Calculations on a Cd_Si center in beta-silicon nitride [P6_3/m, no. 176] (charge 0, spin 1, about Cs symmetry, nucleus: N with 2 Si at 1.71 Å and 1 Cd at 2.13 Å, 3.22 Å from the atom with the most spin) with HSE yield a p-projected spin magnetization within the atom's PAW sphere of 0.446 electrons.
With collision-limit rate theory on r²SCAN-D4//ωB97X-D3(BJ), we obtain for the protolytic elimination of HF from Al(OH)2F + H2O to form Al(OH)3 in the gas phase (remark: the same calculation in ωB97M-V missed its lab check on rates; no saddle was found, and the real rate may be far lower) an upper-bound log₁₀[k∞(100 °C)/(cm³ molec⁻¹ s⁻¹)] of -16.7, an upper-bound log₁₀[k∞(200 °C)/(cm³ molec⁻¹ s⁻¹)] of -15.2, an upper-bound log₁₀[k∞(300 °C)/(cm³ molec⁻¹ s⁻¹)] of -14.2 and an upper-bound log₁₀[k∞(400 °C)/(cm³ molec⁻¹ s⁻¹)] of -13.5.
With r²SCAN+rVV10, we obtain for a surface O atom (bonded to 2 Al, and to N of the adsorbate; accepting an H bond from O; level with the adsorbate-free surface's top heavy atom) beside reacted atomic N (turned into NH (with H from the slab, on O)) on hydroxylated α-Al2O3(0001) termination with 15.3 μ-OH/nm² (areal coverage of 0.73 per square nanometer) (remark: other products may be lower) a length of the shortest oxygen–aluminum bond of 1.85 angstrom, a distance from O to its farthest bonded Al neighbor of 1.96 angstrom, an O(surface)-N(adsorbate) bond distance of 1.35 angstrom and a H-to-acceptor distance in the hydrogen bond received from oxygen of 2.20 angstrom.
With r²SCAN, we obtain for an In atom (bonded to 5 O; 2.69 Å from the defect) (the higher in shift of 2 such) at interstitial H (charge +1; as a hydroxyl; nearest metals Zn at 2.4 Å, Zn at 2.5 Å, In at 2.6 Å, In at 2.7 Å and In at 2.7 Å) in amorphous In-Zn oxide (In:Zn = 1:3) (remark: not checked against measurements; a learned potential made the glass; without the cell's charged background, about 0.2 eV higher per unit of positive charge; with the core hole its sign may differ) an In 1s XPS binding energy shift (initial-state approximation) referenced to the mean of all In sites in the defect-free film of 0.23 eV and a change in the atom's initial-state In 1s binding energy on introducing the defect of 0.17 eV.
With PBEsol on HSE06 geometries, we obtain for Ca on Hf's site next to N on O's site in monoclinic HfO2 [P21/c] (charge +2, spin 1/2, on the O site with 3 Hf at a mean 2.08 Å, about C1 symmetry, nucleus: Hf with 7 O at 2.05 to 2.22 Å and 1 N at 2.60 Å, 2.6 Å from the atom with the most spin) an atomic spin population (Voronoi partitioning) of 0.019 electrons.
With HSE06 on r²SCAN geometries, we obtain for an O atom (bonded to 2 In and 1 Ga at 1.86 to 2.20 Å) in amorphous In-Ga-Zn oxide (In:Ga:Zn = 2:3:1) (defect-free, quenched sample 4) (remark: such values missed their lab check; a learned potential made the glass) a C_Q (e²qQ/h) of ¹⁷O of 5.34 MHz.
With r²SCAN ΔSCF on r²SCAN+rVV10 geometries, we obtain for a C atom (bonded to 2 H and 2 C) of intact adsorbed EtCOOH on clean, distorted cubic TaN(100) surface (areal coverage of 0.65 per square nanometer) (remark: not checked against measurements; the thin slab distorts; the surface is metastable, as it has a lower form; the slab is probably too thin, so it may be 0.4 eV off; at best metastable, as a reacted form is lower; the hole is probably overscreened in this small cell) a core-level C 1s binding-energy shift (relative to C bonded to 2 H and 2 C in gaseous EtCOOH, after adding the adsorbate-free surface's work function) of -2.02 eV and a final-state (screening) part of the C 1s shift (relative to C bonded to 2 H and 2 C in gaseous EtCOOH, after adding the adsorbate-free surface's work function) of -2.06 eV.
Calculations on a Sr_La center in rhombohedral perovskite lanthanum aluminate (lowest-energy structure taken separately for each charge) with DD-r²SCAN (remark: rough, as the host's stress is far from linear; the supercell may bias an open shell's anisotropy; not checked against measurements) yield a formation energy sensitivity to equibiaxial tensile strain in the (001) plane for the defect with charge 0, ∂E_form/∂ε of -8 meV/%, a strain derivative of the defect formation energy for uniaxial stress along [100] (tensile strain positive), charge state 0, minimum over defect orientations of -49 meV/% and a dE_f/dε for uniaxial stress ∥ [100] (ε > 0 in tension, q = 0, max. over orientations) of 30 meV/%.
Calculations on SiHI2 adsorbed on the mixed nickel/silicon-terminated (111) face of NiSi already covered with 2.6 PF3 species per square nanometer (lateral cell area: 1.16 nm²) with rev-vdW-DF2 (remark: this method missed its lab check on clean surfaces; an adsorbed state may be short-lived) yield a formation energy referenced to gas-phase HI, SiH4 and H2 of -2.51 eV and an adsorption energy difference from the bare surface (positive if weaker) of 0.28 eV.
With HSE, we obtain for (Mg, W) co-doped monoclinic ZrO2 (P21/c) with 6.25% Mg and 6.25% W on the cation sites (stress-free, Zr28Mg2W2O64 SQS supercell, one configuration) (remark: not checked against measurements) a calculated VBM–CBM gap (counting any defect levels) of 4.05 eV.
With optB88-vdW//rev-vdW-DF2, we obtain for the reaction H2* + Cl* → HCl* + H* on Ni-terminated δ-Ni2Si(100) (axes b < a < c) precovered with 5.7 Cl per nm² (lateral cell area: 1.05 nm²) (remark: the same calculation in rev-vdW-DF2 missed its lab check on clean surfaces' barriers; the clean surface's value is doubtful) an ETS(covered) − ETS(clean), both relative to the gas phase of 0.30 eV.
With PBEsol on rescaled r²SCAN geometries, we obtain for the B-O interstitial pair in aluminum (Al) [Fm-3m, no. 225] (108-site supercell, B–O distance 4.42 Å, no shared host neighbors, B coordinated by 6 Al and O by 4 Al) (remark: not checked against measurements) a binding energy (positive for attraction) of -0.014 eV.
With r²SCAN molecular dynamics, we obtain for one impact of a neutral 50 eV Ar atom on Si(111), with one H on each top Si atom, after 7.8 exchanges per nm² of H for F (incident along the normal, aimed at a point 0.1 Å from the highest Si atom, on a line that passes 0.10 Å from F 1.6 Å above the top and 0.10 Å from Si at the top, slab at 0 K) (remark: not checked against measurements; the slab is thin for this impact; one trajectory, not a mean) a kinetic energy retained by the reflected argon of 0.72 eV, a ratio of outgoing to incoming kinetic energy for scattered argon of 1.4 %, an outgoing angle of the reflected argon atom with respect to the surface normal of 29 degrees and a total scattering angle of reflected Ar with respect to the incident beam direction of 151 degrees.
With HSE, we obtain for a H_i center in ordered AlSb0.75As0.25 [P-43m, no. 215] (ordered alloy, chemical potentials referenced to the elemental phases) (remark: a lower state may be missing; not checked against measurements) a defect formation energy with EF halfway between the VBM and CBM of 1.12 eV, a preferred defect charge q with the electron chemical potential at mid-gap of -1 e, a defect formation energy at the valence band maximum (q = +1) of 0.62 eV and a defect formation energy at the valence band maximum (q = -1) of 1.83 eV.
With rev-vdW-DF2, we obtain for the surface reaction Al(CH3)3(ads) + MoF5(ads) → Al(CH3)3F(ads) + MoF4(ads) on Mo(110) (remark: this method missed its lab check; only an estimate, as no saddle converged; further bonds break past the saddle) an Ea relative to separately adsorbed reactants of 0.75 eV.
Calculations on gaseous SiH(OH)3 (name: trihydroxysilane) with binary-encounter-Bethe (BEB) theory on G0W0 levels//ωB97X-D3(BJ) (remark: not checked against measurements) yield a total electron-impact ionization cross section at 200 eV of 7.44 Å², a total electron-impact ionization cross section at 500 eV of 4.58 Å² and a total electron-impact ionization cross section at 1000 eV of 2.82 Å².
With HSE06 on r²SCAN geometries, we obtain for a Zn atom (bonded to 4 O; 3.94 Å from the defect) at an O vacancy (charge +2; the missing O was bonded to 1 Ga and 2 Zn; nearest metals Zn at 2.5 Å, Zn at 2.5 Å, Ga at 2.8 Å, Ga at 3.1 Å and Ga at 3.4 Å) in amorphous Ga-Zn mixed oxide with a molar Ga-to-Zn ratio of 1:1 (remark: such values missed their lab check; a learned potential made the glass; includes a lasting rearrangement of the glass) a ⁶⁷Zn NMR quadrupolar coupling parameter C_Q of 16.9 MHz.
Calculations on one N2 molecule on free-standing monolayer 1H-MoS2 with a vacancy of one Mo and all its six S neighbours (at the transition state for passing through) with r²SCAN+rVV10 (remark: the gas bonds to the opening on its way, and may stay there; the molecule can also react with the sheet) yield a pore expansion ⟨Δr∥⟩ (mean in-plane displacement of the nearest atoms, positive away from the guest) of -0.04 angstrom, a max. atomic displacement (sheet) of 0.14 angstrom, an E_def(sheet) of 0.10 eV and a magnetic moment from the integrated net spin density of 6 Bohr magnetons.
Calculations on one Ir atom replacing one Si atom 1.9 Å under the Si-terminated (10-12) face of NbSi2 with rev-vdW-DF2 (remark: this method missed its lab check on pure metals) yield a substitution energy of Ir for Si relative to bulk Ir and bulk Si of 0.86 eV and an energy of segregation from the corresponding site 4.1 Å deep to this site (negative if favorable) of -0.58 eV.
With HSE06 ΔSCF on r²SCAN+rVV10 geometries, we obtain for an O atom (in C3H9O5Si; bonded to O and Si) of the adsorbed product of the step O-SiMe(OMe)2* + O3 → O-Si(OMe)2(OOOMe)* (earlier: SiMe(OMe)3 binds at O-H and loses OMe as MeOH) on hydroxylated α-cristobalite SiO2(101) (single silanols, 4.9 OH/nm²) (areal coverage of 0.61 per square nanometer) (remark: not checked against measurements; the product may have lower forms; less sure, as electrons probably drifted into a level that the hole pulls down) an O 1s core-level shift (CLS) from O bonded to O in the free O3 molecule of -3.19 eV.
With RPBE on r²SCAN geometries, we obtain for migration of the Rh interstitial in niobium carbide (NbC) [Fm-3m, no. 225] (remark: not checked against measurements; the ideal crystal is unstable in this method) a 3D migration barrier of 1.76 eV and a solution energy at the highest saddle point, relative to bulk Rh of 8.51 eV.
Calculations on the reaction 1/2 H2(g) → H(surface) on H/GaAs(110) with 13.3 H atoms nm⁻² adsorbed on the originally clean surface (A = 1.35 nm² per surface cell) with r²SCAN+rVV10 (remark: this method missed its lab check on metals; a rebuilt layer, which a real surface needn't reach) yield an average reaction energy from zero to this coverage of 0.01 eV and an average reaction energy from 11.8 per nm² to this coverage of 0.29 eV.
Calculations on the reaction NH3(g) → NH2* + H* (dissociative adsorption; NH2 goes to the Ga atom and H to the N atom) at two bonded surface atoms (bare Ga and bare N) on clean GaN(10-10), strained by −1.5% in its plane (1.28 nm² cell) with HSE06-D3(BJ)//r²SCAN+rVV10 (remark: not checked against measurements) yield an E_ads of the unreacted molecule (negative = bound) of -1.70 eV and an E(product, best site found) − E(separated reactants) of -2.19 eV.
Calculations on H interstitial defect in a-HfO2/a-SiO2 sandwiched by two TiN(001) electrodes with 1.7 excess O/nm² (8.5 Å from the electrode's outer plane at interface 1 (with the amorphous HfO2) and 3.7 Å from the boundary between the oxides, in the amorphous HfO2, 8.6×10¹³ per cm²) with r²SCAN (remark: one site in one model; the charge is unsure) yield a defect charge q for the Fermi level at that of the electrode of -1 e.
With BEEF-vdW on rev-vdW-DF2 geometries, we obtain for an ordered monolayer of the sulfonic acid C8H18O3S (R-SO3H → RSO3* + H*, R = octyl, H* on a surface anion) on bare hexagonal La2O3(0001) (4.99 molecules per nm², 2 per cell) (remark: this kind of calculation missed its lab check; such changes were mostly too negative; includes a rearrangement of the surface) a work function shift relative to the uncoated surface, from the vacuum potential step in the absence of band bending of -1.45 eV.
With r²SCAN, we obtain for an Er_Mg center in ordered Mg0.25Zn0.75Se [P-43m, no. 215] (chemically ordered alloy) a d_min(Er–Se), q = +1 of 2.69 angstrom and a displacement of Er from the lattice site in charge state +1 of 0.02 angstrom.
With HSE06 on r²SCAN+rVV10 geometries, we obtain for BeO with 4.17% cation-site Mg doping in the layered-hexagonal (h-BN-type) phase, layers held planar (stress-free, Be46Mg2O48 SQS supercell, one configuration) (remark: not checked against measurements) a VBO vs. wurtzite phase, anion-site alignment of 0.00 eV and a lowest unoccupied level relative to that of the wurtzite phase, aligned at the anions of -1.61 eV.
With r²SCAN, we obtain for interstitial Ni in amorphous Y2O3 (total charge +1, sample mean over the set of cells) (remark: not checked against measurements; a learned potential made the glass; a lower path may be missing) an effective migration barrier over 10 Å, measured from the lowest site of 2.51 eV.
With r²SCAN, we obtain for a free-standing (100) slab, 0.45 nm thick, of hafnium nitride (HfN) [Fm-3m, no. 225] (number of atomic layers: 2, T: 300 K, transport axis: [001]) (remark: not checked against measurements) a width-normalised ballistic conductance for a chemical potential shift of -0.2 eV of 6.63 G₀/nm, a width-normalised ballistic conductance for a chemical potential shift of -0.1 eV of 7.14 G₀/nm, a width-normalised ballistic conductance for a chemical potential shift of +0.1 eV of 6.89 G₀/nm and a width-normalised ballistic conductance for a chemical potential shift of +0.2 eV of 6.82 G₀/nm.
Calculations on the band of the Ga-O stretch of O bonded to Ga and Si (mixed with the Si-O stretch of O bonded to Ga and Si; 2 modes per cell) at the reacting site after the step O-H* + O-SiH2(NHtBu)* → (O)2SiH2* + tBuNH2 (earlier: SiH2(NHtBu)2 binds at O-H and loses NHtBu as tBuNH2) on amorphous InGaZnO4 slab bearing 6.9 OH per square nanometer of surface (A_cell = 1.2 nm²) with r²SCAN+rVV10 (remark: not checked against measurements; one small patch, and a learned potential made the glass; the product may have lower forms) yield an infrared intensity per cell for polarization perpendicular to the surface of 11 km/mol.
Calculations on a surface N atom (bonded to H and 3 Ti, and to Al of the adsorbate; donating an H bond to N; 0.2 Å above the adsorbate-free surface's top heavy atom) beside intact adsorbed AlEt3 on NH-terminated TiN(111) (1 ML of NH on the sites of the next N layer) (areal coverage of 1.08 per square nanometer) with PBEsol ΔSCF on r²SCAN+rVV10 geometries (remark: its lab check passed, but had no case like this; an idealized termination) yield a N 1s BE (vs. EF, one-point calibration to experiment) of 397.05 eV and a nitrogen 1s core-electron binding energy shift (ΔCEBE) from the same level in the substrate of -0.39 eV.
Calculations on the Ge_Al–Hf_Al pair in aluminum nitride (AlN) (charge -1, spin 1/2, about Cs symmetry, nucleus: Al with 4 N at 1.86 to 1.90 Å, 3.33 Å from the atom with the most spin, mean of 2 alike) with PBEsol on HSE06 geometries (remark: the sign means little, as η is near 1) yield a ²⁷Al nuclear quadrupole coupling constant (NQCC) of 1.84 MHz.